Computed values

Calculations on ordered SiSe<sub>0.5</sub>S<sub>1.5</sub> (P2<sub>1</sub>, monoclinic) with MACE-MPA-0+D3(BJ) (machine-learned potential) yield a heat of formation of -0.67 eV atom⁻¹.
Calculations on InRu<sub>2</sub>Y<sub>3</sub> (P4/mmm, tetragonal) with PBEsol yield a ρ<sub>0λ</sub> along c of 13.18 10⁻¹⁶ Ω m².